Calculated properties

Q: What does DD-RSH-CAM give for a P-on-O substitution in cubic MgO (magnesium oxide) (Fm-3m, #225)?
A: The P–O nearest-neighbour bond length for charge +7 is 1.52 angstrom and the distance of the P atom from the lattice site, charge +7 is 1.58 angstrom.

Q: What does r2SCAN meta-GGA give for a P-on-O substitution in wurtzite zinc oxide?
A: The P–O nearest-neighbour bond length for charge +3 is 1.58 angstrom and the distance of the P atom from the lattice site, charge +3 is 2.29 angstrom.